Calculated properties

tetragonal magnesium fluoride, Er at the Mg position
functional: HSE06
nearest-neighbor Er-F distance (charge state +1): 2.13 Å
off-center distance of the Er dopant, charge state +1: 0.01 Å
nearest-neighbor Er-F distance (charge state 0): 2.15 Å
off-center distance of the Er dopant, charge state 0: 0.01 Å
nearest-neighbor Er-F distance (charge state -1): 2.14 Å
off-center distance of the Er dopant, charge state -1: 0.40 Å